DFT results

optB88-vdW gives MgSrBa₂Si₂ (No. 26) (remark: doubtful: it includes the strain energy of another functional's geometry) an excess enthalpy over a mechanical mixture of Pnma BaSrSi and Pnma BaMgSi of 16.82 meV/atom.